{"formula": "BaFe(AsO4)2", "sg": "C2", "xc": "r²SCAN+U", "Bader volume averaged over Ba sites [Å³]": 25.3, "Bader volume averaged over Fe sites [Å³]": 8.2, "Bader volume averaged over As sites [Å³]": 7.8, "Bader volume averaged over O sites [Å³]": 15.0}
{"formula": "Y2Fe2Co15", "sg": "R-3m", "xc": "DFT-r2SCAN", "Bader volume averaged over Y sites [Å³]": 14.1, "Bader volume averaged over Fe sites [Å³]": 11.4, "Bader volume averaged over Co sites [Å³]": 12.7}
{"formula": "Ge3As2P", "sg": "#12", "xc": "r²SCAN+rVV10", "Bader volume averaged over Ge sites [Å³]": 18.9, "Bader volume averaged over As sites [Å³]": 27.5, "Bader volume averaged over P sites [Å³]": 25.5}
{"formula": "CuTi4S8", "sg": "#166", "xc": "DFT-r2SCAN", "Bader volume averaged over Cu sites [Å³]": 11.6, "Bader volume averaged over Ti sites [Å³]": 8.8, "Bader volume averaged over S sites [Å³]": 24.5}
{"formula": "Ba2Pd(PO4)2", "sg": "#12", "xc": "DFT-r2SCAN", "Bader volume averaged over Ba sites [Å³]": 24.8, "Bader volume averaged over Pd sites [Å³]": 20.9, "Bader volume averaged over P sites [Å³]": 2.9, "Bader volume averaged over O sites [Å³]": 15.9}
{"formula": "Y3TaO7", "sg": "#20", "xc": "DFT-r2SCAN", "Bader volume averaged over Y sites [Å³]": 12.5, "Bader volume averaged over Ta sites [Å³]": 8.9, "Bader volume averaged over O sites [Å³]": 14.3}
{"formula": "Rb2AgCdCl5", "sg": "#36", "xc": "r²SCAN+rVV10", "Bader volume averaged over Rb sites [Å³]": 26.5, "Bader volume averaged over Ag sites [Å³]": 23.4, "Bader volume averaged over Cd sites [Å³]": 16.5, "Bader volume averaged over Cl sites [Å³]": 30.6}
{"formula": "Y2CoRuZn", "sg": "#44", "xc": "DFT-r2SCAN", "Bader volume averaged over Y sites [Å³]": 16.3, "Bader volume averaged over Co sites [Å³]": 19.5, "Bader volume averaged over Ru sites [Å³]": 26.0, "Bader volume averaged over Zn sites [Å³]": 18.6}
{"formula": "ErH3 (erbium trihydride)", "sg": "#225", "xc": "DFT-r2SCAN", "Bader volume averaged over Er sites [Å³]": 13.4, "Bader volume averaged over H sites [Å³]": 6.4}
{"formula": "Na2Co(CO3)(SO4)", "sg": "P21", "xc": "r²SCAN+U", "Bader volume averaged over Na sites [Å³]": 8.8, "Bader volume averaged over Co sites [Å³]": 9.8, "Bader volume averaged over C sites [Å³]": 3.5, "Bader volume averaged over S sites [Å³]": 3.5, "Bader volume averaged over O sites [Å³]": 16.4}
{"formula": "Ni6InBi", "sg": "P4/mmm", "xc": "DFT-r2SCAN", "Bader volume averaged over Ni sites [Å³]": 12.1, "Bader volume averaged over In sites [Å³]": 14.2, "Bader volume averaged over Bi sites [Å³]": 17.7}
{"formula": "Rb6I3Br2Cl", "sg": "#12", "xc": "r²SCAN+rVV10", "Bader volume averaged over Rb sites [Å³]": 30.1, "Bader volume averaged over I sites [Å³]": 62.4, "Bader volume averaged over Br sites [Å³]": 49.4, "Bader volume averaged over Cl sites [Å³]": 42.8}
{"formula": "AgSnGeO5", "sg": "#15", "xc": "DFT-r2SCAN", "Bader volume averaged over Ag sites [Å³]": 16.2, "Bader volume averaged over Sn sites [Å³]": 9.6, "Bader volume averaged over Ge sites [Å³]": 7.7, "Bader volume averaged over O sites [Å³]": 13.4}
{"formula": "RuPdCuGe", "sg": "#216", "xc": "DFT-r2SCAN", "Bader volume averaged over Ru sites [Å³]": 15.5, "Bader volume averaged over Pd sites [Å³]": 15.0, "Bader volume averaged over Cu sites [Å³]": 10.4, "Bader volume averaged over Ge sites [Å³]": 12.5}
{"formula": "CsRbCuP", "sg": "P21/m", "xc": "r²SCAN+rVV10", "Bader volume averaged over Cs sites [Å³]": 36.0, "Bader volume averaged over Rb sites [Å³]": 27.5, "Bader volume averaged over Cu sites [Å³]": 20.7, "Bader volume averaged over P sites [Å³]": 36.2}
{"formula": "Rb2Na3InO4", "sg": "#58", "xc": "DFT-r2SCAN", "Bader volume averaged over Rb sites [Å³]": 26.0, "Bader volume averaged over Na sites [Å³]": 8.8, "Bader volume averaged over In sites [Å³]": 16.0, "Bader volume averaged over O sites [Å³]": 20.0}